Simulation summary

[r2SCAN+D3(BJ)] AlGeTe3 (space group P-31m, No. 162) (remark: doubtful): electron effective mass = 0.29 m0
[mBEEF] Sc3ZrO (space group Pm-3m, No. 221): DOS near E_F (about ±0.4 eV) = 1.273 states/eV per atom
[r2SCAN+SOC] LaAgZn2 (space group Pnma, No. 62), (001) surface, 15.3 Å film: DOS near E_F (about ±0.2 eV) = 0.725 states/eV per atom
[r2SCAN+rVV10] Bi12O6GeS11 (space group Cmm2, No. 35): a-axis length = 5.593 Å, b = 16.72 Å, cell parameter along the c axis = 14.11 Å